Simulation summary

LDA run on O-deficient, N-doped monoclinic Hf0.5Zr0.5O2 (P21/c), 3.12% of anion sites holding N and 1.56% of O sites empty for charge neutrality, zero external stress, random alloy modelled by one Hf16Zr16O61N2 SQS (remark: not checked against measurements) finished: mean optical dielectric constant = 5.22
r²SCAN run on tetragonal (P42/nmc) ZrO2 with Ce on 12.5% of the cation sites, with the dopants filling adjacent cation planes in turn, normal to the polar phase's b axis, stress-free, Zr28Ce4O64 cell (remark: not checked against measurements) finished: mean optical dielectric constant = 5.32